Simulation summary

Task: estimate the ωB97M-V//r²SCAN+rVV10 result for N2 on pristine rutile-type SnO2(110) (coverage 0.78 per nm², intact) (remark: depends on the slab's thickness).
Answer: adsorption energy (negative if bound) -0.44 eV

Task: estimate the RPBE//rev-vdW-DF2 result for SiHCl3 on Rh(100) (remark: the same calculation in rev-vdW-DF2 missed its lab check; some starts fell apart, so it may be short-lived).
Answer: adsorption energy (negative if bound) 0.59 eV and formation energy (against HCl(g), SiH4(g) and H2(g)) -1.55 eV

Q: What does optB88-vdW//rev-vdW-DF2 give for TaF4 adsorbed on the Al-terminated (110) face of Al3Ta after preadsorption of 2.9 C2H5 species per nm² (1.4 nm² cell) (remark: the same calculation in rev-vdW-DF2 missed its lab check on clean surfaces)?
A: The adsorption energy (negative if bound) is -3.22 eV and the change in adsorption energy from the clean surface (positive if weaker) is -0.07 eV.

Q: What does r²SCAN+rVV10//rev-vdW-DF2 give for SiH3N(CH3)2 on the Si-terminated (111) facet of TiSi2 (C54 structure) after preadsorption of 8.8 CH3 per nm² (1.36 nm² cell) (remark: the same calculation in rev-vdW-DF2 missed its lab check on clean surfaces; the surface itself rearranges; an adsorbed state may be short-lived; it may split as it lands; may include a further rebuilding of the surface)?
A: The adsorption energy (negative if bound) is -0.35 eV.